Computed values

reaction ScCp2* → Sc(cyclo[CCHCHCHCH])(Cp)* + H* on Al/Sc-terminated Al3Sc(111) by rev-vdW-DF2 (remark: this method missed its lab check) → intrinsic activation energy of the surface step, from the adsorbed reactant 0.83 eV
H-transfer step from adsorbed CH₂CH to the Ru(101̄5) surface, CH₂CH* → CH₂C* + H* by optB88-vdW//rev-vdW-DF2 (remark: the same calculation in rev-vdW-DF2 missed its lab check) → intrinsic activation energy of the surface step, from the adsorbed reactant 0.22 eV
CH₃C(CH₃)CH₃* → CH₃C(CH₂)CH₃* + H* step on ruthenium/silicon-terminated CsCl-type RuSi(110) by RPBE//rev-vdW-DF2 → intrinsic activation energy of the surface step, from the adsorbed reactant 0.47 eV
the reaction Al(CH3)3* → Al(CH3)2* + CH3* on Mo(111) by optB88-vdW//rev-vdW-DF2 (remark: the same calculation in rev-vdW-DF2 missed its lab check) → intrinsic activation energy of the surface step, from the adsorbed reactant 0.47 eV, saddle-point energy with respect to the gaseous reactant -2.47 eV
dissociation of adsorbed TiI₃ into TiI₂* and I* on Al-terminated Al₃Ti(110) by rev-vdW-DF2 (remark: this method missed its lab check) → intrinsic activation energy of the surface step, from the adsorbed reactant 0.33 eV
decomposition N(CH₃)₂* → CH₃NCH₂* + H* over Si-terminated PtSi(011), indexed with b < a < c by RPBE//rev-vdW-DF2 → intrinsic activation energy of the surface step, from the adsorbed reactant 0.86 eV
reaction Al(N(CH3)2)2(EtCp)* → Al(N(CH3)2)2* + (EtCp)* on Al-terminated RuAl(100) by optB88-vdW//rev-vdW-DF2 (remark: the same calculation in rev-vdW-DF2 missed its lab check) → intrinsic activation energy of the surface step, from the adsorbed reactant 0.55 eV, saddle-point energy with respect to the gaseous reactant -2.82 eV
formation of MoOCl* and NH₂* from MoO(NH₂)Cl* on the Mo/N-terminated (001) facet of β-phase Mo₂N by rev-vdW-DF2 (remark: this method missed its lab check) → intrinsic activation energy of the surface step, from the adsorbed reactant 0.65 eV
reaction cyclo[C(CH2CH3)CH2CH2CHCH]* → EtCpH* + H* on Al/Co-terminated CoAl(110), EtCpH: 1-ethylcyclopentadiene by r²SCAN+rVV10//rev-vdW-DF2 (remark: the same calculation in rev-vdW-DF2 missed its lab check; the slab's lower magnetic state isn't used) → intrinsic activation energy of the surface step, from the adsorbed reactant 0.34 eV
bond scission in CH₂N* yielding HCN* + H* on Si-terminated TiSi(210) (axes chosen so that b < c < a) by r²SCAN+rVV10//rev-vdW-DF2 (remark: the same calculation in rev-vdW-DF2 missed its lab check) → intrinsic activation energy of the surface step, from the adsorbed reactant 1.40 eV
H-transfer step from adsorbed CH₃N(C)CH₂CH(CH₃)O to the Ni(111) surface, CH₃N(C)CH₂CH(CH₃)O* → CH₃N(C)CH₂CH(CH₂)O* + H* by r²SCAN+rVV10//rev-vdW-DF2 (remark: the same calculation in rev-vdW-DF2 missed its lab check) → intrinsic activation energy of the surface step, from the adsorbed reactant 1.24 eV
reaction AlH(N(CH3)3)* → Al(N(CH3)3)* + H* on Al-terminated Al3Ta(110) by rev-vdW-DF2 (remark: this method missed its lab check; the saddle has no imaginary mode on a rigid slab) → intrinsic activation energy of the surface step, from the adsorbed reactant 0.47 eV
dissociation of adsorbed CH₃N into adsorbed CH₃ and adsorbed N on the Si-terminated (021) surface of C49-TiSi₂ (indexed with a < c < b) by optB88-vdW//rev-vdW-DF2 (remark: the same calculation in rev-vdW-DF2 missed its lab check) → intrinsic activation energy of the surface step, from the adsorbed reactant 1.83 eV
dissociation of adsorbed SiBrI₂ into SiI₂* and Br* on Si-terminated TaSi₂(101̄2) by rev-vdW-DF2 (remark: this method missed its lab check) → intrinsic activation energy of the surface step, from the adsorbed reactant 0.26 eV
CH₂NH₂(ads) → CHNH₂(ads) + H(ads) on CoSi(100) with mixed Co/Si termination by RPBE//rev-vdW-DF2 (remark: the barrier may be too low, as DFT didn't follow the whole path) → intrinsic activation energy of the surface step, from the adsorbed reactant 1.02 eV
reaction Al(CH3CH(CH2)CH3)2(N(CH3)2)* → Al(CH3CH(CH2)CH3)2* + N(CH3)2* on Al-terminated γ-TiAl(110) by rev-vdW-DF2 (remark: this method missed its lab check) → intrinsic activation energy of the surface step, from the adsorbed reactant 0.63 eV, saddle-point energy with respect to the gaseous reactant -1.24 eV
1,3-CHD* → cyclo[CH₂CHCHCHCHCH]* + H* on the Rh(111) surface, chd: 1,3-cyclohexadiene by rev-vdW-DF2 (remark: this method missed its lab check; the saddle is mainly another motion than the bond's breaking) → intrinsic activation energy of the surface step, from the adsorbed reactant 0.29 eV, saddle-point energy with respect to the gaseous reactant -2.11 eV
the reaction HCN* → CH* + N* on Si-terminated Mo3Si(110) by RPBE//rev-vdW-DF2 → intrinsic activation energy of the surface step, from the adsorbed reactant 0.92 eV, saddle-point energy with respect to the gaseous reactant 0.25 eV
elementary step AlH₃(N(CH₃)₃)* → AlH₂(N(CH₃)₃)* + H* over the Co(0001) slab by optB88-vdW//rev-vdW-DF2 (remark: the same calculation in rev-vdW-DF2 missed its lab check; it probably has a faster way to split) → intrinsic activation energy of the surface step, from the adsorbed reactant 0.06 eV, saddle-point energy with respect to the gaseous reactant -2.69 eV
scission of NO* to N* + O* on MnP-structured RhSi(011) with Si termination (axes b < a < c) by rev-vdW-DF2 (remark: this method missed its lab check) → intrinsic activation energy of the surface step, from the adsorbed reactant 0.38 eV
CHC(ads) → C2(ads) + H(ads) on NiSi(111) with mixed Ni/Si termination by RPBE//rev-vdW-DF2 (remark: the surface itself rearranges) → intrinsic activation energy of the surface step, from the adsorbed reactant 1.13 eV
C₂H₄(ads) → CH₂CH(ads) + H(ads) on CoSi₂(110) with mixed Co/Si termination by RPBE//rev-vdW-DF2 → intrinsic activation energy of the surface step, from the adsorbed reactant 1.29 eV, saddle-point energy with respect to the gaseous reactant 0.44 eV
splitting of surface-bound C₂H₄ into surface-bound CH₂CH and H on the Al/Ni-terminated (110) face of NiAl already carrying 6.4 Al(CH₃) adsorbates per square nanometer, slab cell with a surface area of 0.94 nm² by RPBE//rev-vdW-DF2 (remark: the layer rearranges into a higher form than its reference, and a lower one may exist; only an estimate, as no saddle converged) → intrinsic activation energy of the surface step, from the adsorbed reactant 2.34 eV, reverse activation barrier from the separately adsorbed products 0.57 eV, saddle-point energy with respect to the gaseous reactant 2.41 eV
reaction Al(hfac)I2* → AlI2* + hfac* on Al-terminated θ-CuAl2(001), hfac: hexafluoroacetylacetonate by optB88-vdW//rev-vdW-DF2 (remark: the same calculation in rev-vdW-DF2 missed its lab check; an adsorbate has partly split) → intrinsic activation energy of the surface step, from the adsorbed reactant 0.67 eV
reaction H2* → 2 H* on Ir(111) precovered with 2.5 (MeCp) per nm², slab cell with a surface area of 1.61 nm² by RPBE//rev-vdW-DF2 (remark: the saddle is mainly another motion than the bond's breaking) → intrinsic activation energy of the surface step, from the adsorbed reactant 0.61 eV, reverse activation barrier from the separately adsorbed products 1.05 eV, saddle-point energy with respect to the gaseous reactant 0.64 eV
the reaction cyclo[CH2CH2CH2CH2CHCH]* → cyclo[CH2CH2CH2CHCHCH]* + H* on W(110) by optB88-vdW//rev-vdW-DF2 (remark: the same calculation in rev-vdW-DF2 missed its lab check) → intrinsic activation energy of the surface step, from the adsorbed reactant 0.25 eV, saddle-point energy with respect to the gaseous reactant -1.43 eV
the reaction Si3H8* → SiH3SiH2* + SiH3* on Si-terminated NiSi2(111) by r²SCAN+rVV10//rev-vdW-DF2 (remark: the same calculation in rev-vdW-DF2 missed its lab check) → intrinsic activation energy of the surface step, from the adsorbed reactant 0.87 eV, saddle-point energy with respect to the gaseous reactant 0.36 eV
the reaction MoCl* → Mo* + Cl* on Si-terminated tetragonal MoSi2(112) precovered with 12.1 O per nm², 1.24 nm² cell by optB88-vdW//rev-vdW-DF2 (remark: the same calculation in rev-vdW-DF2 missed its lab check on clean surfaces' barriers; the surface itself rearranges; the layer rearranges into a higher form than its reference, and a lower one may exist; an adsorbed atom has sunk below the surface; the layer has a lower arrangement that the search missed; the saddle has no imaginary mode on a rigid slab; may include a further rebuilding of the surface) → intrinsic activation energy of the surface step, from the adsorbed reactant 0.09 eV
reaction Ir(acac)(CO)2* → Ir(CO)2* + acac* on Si-terminated IrSi(011) (axes b < a < c), acac: acetylacetonate by rev-vdW-DF2 (remark: this method missed its lab check) → intrinsic activation energy of the surface step, from the adsorbed reactant 0.16 eV, saddle-point energy with respect to the gaseous reactant -2.60 eV